First-principles data

With AM05, we obtain for a lead-on-gallium substitution (Pb_{Ga}) in InGaS3 (indium gallium sulfide) [R3c] (on 1 of 8 sublattice sites) (remark: doubtful) a total spin moment ms of the cell of 0.219 μB and a highest spin moment of any atom of 0.030 μB. Calculations on the (0001) face of MnFe2 intermetallic [P-3m1] (film 7.1 angstroms in thickness) with DFT (PBEsol) (remark: doubtful) yield a magnetic moment of 1.11 μB per atom.